Crystal & Space group & Case & Method & Remark & Bulk modulus [GPa] \\
\hline
ZrV$_{2}$C$_{2}$ & Immm, orthorhombic & - & MACE-MPA-0 (machine-learned potential) & - & 183 \\
Ni3CuAl2 & P3m1 & - & GGA-PBEsol & - & 164 \\
MoCr$_{2}$AlC$_{2}$ & P6$_{3}$/mmc, hexagonal & - & GGA-PBEsol & - & 202 \\
ScTi2As & Cmcm & on the lattice of ScZr2As & r2SCAN meta-GGA & - & 53 \\
NbWMo$_{4}$ & Cmmm, orthorhombic & - & HSE06 hybrid DFT & - & 279 \\
LiPS & P21/m & - & vdW-DF2 & - & 31 \\
Ti$_{3}$Pd$_{4}$ & I4/mmm, tetragonal & - & EAM (force field) & doubtful: the cell is unstable against strain in DFT & 143 \\
InGa$_{4}$NAs$_{4}$ & R3m, rhombohedral & - & PET-MAD-S 1.6 (machine-learned potential) & - & 72 \\